DFT results

* Cs2TeO2F4 (No. 139): DFT (r2SCAN) formation energy from the elements -2.28 eV atom⁻¹
* lead copper tin telluride Pb24CuSn7Te32 (No. 160): r²SCAN+rVV10 formation energy from the elements -0.41 eV atom⁻¹
* barium aluminum germanide BaAl2Ge2 (No. 164): DFT (r2SCAN) formation energy from the elements -0.48 eV atom⁻¹
* yttrium hafnium nitride YHf15N8 (No. 44): DFT (r2SCAN) formation energy from the elements -1.31 eV atom⁻¹
* cesium gallium phosphide CsGaP (No. 14): r²SCAN+rVV10 formation energy from the elements -0.45 eV atom⁻¹
* yttrium monocarbide (No. 12): rev-vdW-DF2 formation energy from the elements -0.33 eV atom⁻¹
* Sn2Sb2Te4S (No. 164): r²SCAN+rVV10 formation energy from the elements -0.20 eV atom⁻¹
* LiTeBr4 (Cccm), no spin: r²SCAN+rVV10 formation energy from the elements -0.79 eV atom⁻¹
* Ag2CdGeTe2S2 (C2): r²SCAN+rVV10 formation energy from the elements -0.28 eV atom⁻¹
* β-dialuminium titanium pentaoxide: DFT (r2SCAN) formation energy from the elements -3.29 eV atom⁻¹ [experiment: formation enthalpy -2625.5 kJ/mol (298 K)]
* silver tin arsenide AgSn2As3 (No. 44), nonmagnetic calculation: r²SCAN+rVV10 formation energy from the elements -0.02 eV atom⁻¹
* half-Heusler LiMgBi: r²SCAN+rVV10 formation energy from the elements -0.53 eV atom⁻¹